[optB88-vdW//rev-vdW-DF2] the reaction Rh(EtCp)(cod)* + O* → Rh(cyclo[CH2CH2CHCHCH2CHCHCH])(EtCp)* + OH* on Rh(211) precovered with 7.9 O per nm², 1.78 nm² cell, cod: 1,5-cyclooctadiene (remark: the same calculation in rev-vdW-DF2 missed its lab check on clean surfaces' barriers; the layer rearranges into a higher form than its reference, and a lower one may exist): activation energy relative to the separately adsorbed reactants = 1.33 eV
[r²SCAN+rVV10//rev-vdW-DF2] the reaction IrH(CO)4* + O* → IrH(CO)3* + CO2* on Ir(111) precovered with 7.4 O per nm², 1.61 nm² cell (remark: the same calculation in rev-vdW-DF2 missed its lab check on clean surfaces' barriers; an adsorbed state may be short-lived; the barrier may be too low, as DFT didn't follow the whole path; DFT didn't follow the whole path; an earlier saddle may be higher): activation energy relative to the separately adsorbed reactants = 0.63 eV